DFT results

We ran DFT (LDA) on HgPb3STe3 [R3m] and found that its E_f is -0.33 eV/atom.

We ran HSE06+D3(BJ) on BiN2F5 [Immm] and found that its E_f is -1.34 eV/atom.

We ran SCAN on Pd2B [P63/mmc] and found that its E_f is -0.17 eV/atom.

We ran PET-OMAD-S (machine-learned potential) on CuGaMgRh [F-43m] and found that its E_f is -0.39 eV/atom.

We ran BEEF-vdW on IrNi2Sr2 [Immm] and found that its E_f is -0.18 eV/atom.

When Zr2NbAuN [P4/mmm] is calculated with DFT (r2SCAN), the E_f is -0.96 eV/atom.

When BrCl2Cs [R-3m] is calculated with DFT (PBEsol), the E_f is -1.22 eV/atom.

When SnTe [P3m1] is calculated with RPA@r2SCAN, the E_f is -0.20 eV/atom. When SnTe (Fm-3m) is measured, the formation enthalpy is -60.7 kJ/mol (298 K).

When Co6Ga3Nb2Ti [Immm] is calculated with DFT (PBEsol), the E_f is -0.42 eV/atom.

When S3Se3SnZr2 [P3m1] is calculated with HSE06+D3(BJ), the E_f is -1.31 eV/atom.

We ran DFT (LDA) on Hf3S5Se [R3] and found that its E_f is -1.65 eV/atom.

We ran BLYP on In2La3 [Immm] (remark: doubtful: it relaxed to a cell whose proportions differ from the given one's by over 8%) and found that its E_f is -0.39 eV/atom.

We ran DFT (LDA) on CsCu2S4V [Ama2] (remark: doubtful: it includes the strain energy of another functional's geometry) and found that its E_f is -0.93 eV/atom.

We ran PET-OMat-S (machine-learned potential) on Al9TaTi2 [Fmmm] and found that its E_f is -0.37 eV/atom.

When MoW3Ir2Ni2 [Fmm2] is calculated with optPBE-vdW, the E_f is -0.13 eV/atom.

We ran TM on CGeSi8 [R3m] (remark: doubtful: it includes the strain energy of another functional's geometry) and found that its E_f is 0.19 eV/atom.

When PtRh5 [P4/mmm] is calculated with TPSS (remark: doubtful: it includes the strain energy of another functional's geometry), the E_f is -0.01 eV/atom.

We ran optB88-vdW on AgAl2Zr [P4/mmm] and found that its E_f is -0.37 eV/atom.

We ran PET-OMAD-S (machine-learned potential) on AsIn5Sb4 [R3m] and found that its E_f is -0.09 eV/atom.

When Hf2SSe5Zr [Cm] is calculated with vdW-DF2 (remark: doubtful: it includes the strain energy of another functional's geometry), the E_f is -1.39 eV/atom.

When Lu2ScZrP4 [P2/m] is calculated with OFR2 (remark: doubtful: it includes the strain energy of another functional's geometry), the E_f is -1.63 eV/atom.

When MgS2TeZn2 [Imm2] is calculated with DFT (PBEsol), the E_f is -0.78 eV/atom.

We ran PET-OMAD-S (machine-learned potential) on CGe13 [I-4m2] and found that its E_f is 0.18 eV/atom.

We ran PET-OMat-S (machine-learned potential) on AuInNi [Imma] and found that its E_f is -0.15 eV/atom.

We ran DFT (r2SCAN) on Ag5CuLa4Pt2 [Fmm2] and found that its E_f is -0.51 eV/atom.

We ran BEEF-vdW on Ge2Mg4PtZn [P-6m2] and found that its E_f is -0.20 eV/atom.

When GeSi13 [R3m] is calculated with rVV10 (remark: doubtful: it includes the strain energy of another functional's geometry), the E_f is 0.01 eV/atom.

When AlCo3Sc2 [R-3m] is calculated with hybrid DFT (HSE06) (remark: doubtful: it relaxed to a cell whose proportions differ from the given one's by over 8%), the E_f is -0.09 eV/atom.

We ran PET-MAD-S 1.6 (machine-learned potential) on Au10ZnAg [C2/m] and found that its E_f is -0.05 eV/atom.

We ran DFT (r2SCAN) on AlAs3Ga3Sb [Pm] and found that its E_f is -0.41 eV/atom.

When LiMgP [R-3m] is calculated with PET-OMAD-S (machine-learned potential), the E_f is -0.75 eV/atom.

We ran hybrid DFT (HSE06) on Au2CdSe2SiTe2 [Fmm2] and found that its E_f is -0.24 eV/atom.